First-principles data

Compound; Symmetry; System; Theory; Result; measured
BP; I-4m2; under +1.6% of biaxial strain in the (001) plane; PBE+D3; "calculated width of the largest electronic gap close to EF 0.824 eV; calculated energy gap between occupied and unoccupied states 0.824 eV"; unstrained BP (adamantine, F-43m): band gap = 2.0 eV (300 K)
marcasite-type RuSb₂; -; (010) facet, 16.7 Å film; DFT-PBE; electron work function 4.62 eV; -